{"formula": "LiYPdGe", "sg": "#216", "xc": "r2SCAN + SOC", "valence spin splitting [meV]": 15, "conduction spin splitting [meV]": 0.00}
{"formula": "Ga(NH3)F3", "sg": "Aem2", "xc": "r2SCAN + SOC", "valence spin splitting [meV]": 2, "conduction spin splitting [meV]": 0.00}
{"formula": "ZnWO4", "sg": "#14", "xc": "r2SCAN + SOC", "valence spin splitting [meV]": 0.00, "valence spin splitting coefficient α [eV Å]": 0.00, "conduction spin splitting [meV]": 0.00, "conduction spin splitting coefficient α [eV Å]": 0.00}
{"formula": "cubic Rb2Te", "xc": "r2SCAN + SOC", "valence spin splitting [meV]": 0.00, "valence spin splitting coefficient α [eV Å]": 0.00, "conduction spin splitting [meV]": 0.00, "conduction spin splitting coefficient α [eV Å]": 0.00}
{"formula": "KTe2O6", "sg": "#12", "xc": "r2SCAN + SOC", "valence spin splitting [meV]": 0.00, "valence spin splitting coefficient α [eV Å]": 0.00, "conduction spin splitting [meV]": 0.00, "conduction spin splitting coefficient α [eV Å]": 0.00}
{"formula": "Li6AsS5At", "sg": "#1", "xc": "r2SCAN + SOC", "valence spin splitting [meV]": 1, "valence spin splitting coefficient α [eV Å]": 0.07, "conduction spin splitting [meV]": 0.00}
{"formula": "La(CN2)F", "sg": "#63", "xc": "r2SCAN + SOC", "valence spin splitting [meV]": 0.00, "valence spin splitting coefficient α [eV Å]": 0.00, "conduction spin splitting [meV]": 0.00, "conduction spin splitting coefficient α [eV Å]": 0.00}
{"formula": "C6H3ONCl4", "sg": "#2", "xc": "r2SCAN + SOC", "valence spin splitting [meV]": 0.00, "valence spin splitting coefficient α [eV Å]": 0.00, "conduction spin splitting [meV]": 0.00, "conduction spin splitting coefficient α [eV Å]": 0.00}